Computed values

formula, system, method, remark, "pairing energy (positive = bound) for p-type limit, EF = Ev [eV]"
α-quartz SiO₂, vacancy–As complex (VSi–AsSi), HSE06, As_Si–v_Si(+1) may not be converged, 0.88